r²SCAN predicts that the Hg8Cd7PdO16(12-2) surface (P-1, triclinic) has an E_surf of 0.35 J/m².

r²SCAN+rVV10 gives the Ag2CdSnSe4(10-2) surface (Pm, monoclinic) (remark: perhaps lowered by a distortion) an E_surf of 0.37 J/m².